Computed values

PBEsol run on TaMoS3Se (P3m1, no. 156) finished: electronic density of states near the Fermi level (within about 0.2 eV) = 0.430 states/eV per atom
PBE run on MoNbN2 (P-6m2, no. 187) finished: electronic density of states near the Fermi level (within about 0.2 eV) = 0.437 states/eV per atom, average Fermi velocity = 4.097 10⁵ m/s
rev-vdW-DF2 run on AuTlAsCl (P3m1) finished: electronic density of states near the Fermi level (within about 0.2 eV) = 0.559 states/eV per atom
PBE run on Rh3Cu3Al2 (R-3m, no. 166), at 8 GPa finished: electronic density of states near the Fermi level (within about 0.2 eV) = 0.716 states/eV per atom
PBEsol run on Sn2C3Si3 (Cm, no. 8), +2.25% uniaxial strain along [001], other dimensions held finished: electronic density of states near the Fermi level (within about 0.2 eV) = 0.184 states/eV per atom, strain energy per atom = 5.563 meV/atom, uniaxial stress σ (positive in tension) = 4.973 GPa
PBE run on NiRhCo2 (R-3m, no. 166) finished: electronic density of states near the Fermi level (within about 0.2 eV) = 1.328 states/eV per atom, average Fermi velocity = 2.885 10⁵ m/s, spin polarisation in the vicinity of the Fermi level = -60.59 %, maximum site-projected spin moment = 1.826 μ_B, direction-averaged Drude plasma frequency = 6.371 eV, unscreened plasma energy in the basal plane = 6.746 eV
r2SCAN+SOC run on TaN (P63mc, no. 186) finished: electronic density of states near the Fermi level (within about 0.2 eV) = 0.182 states/eV per atom, average Fermi velocity = 2.838 10⁵ m/s
TPSS run on FeNiB2 (Amm2), -1.5% biaxial strain in the (001) plane finished: electronic density of states near the Fermi level (within about 0.2 eV) = 0.311 states/eV per atom, average Fermi velocity = 4.141 10⁵ m/s, spin polarisation in the vicinity of the Fermi level = 17.48 %, maximum site-projected spin moment = 1.224 μ_B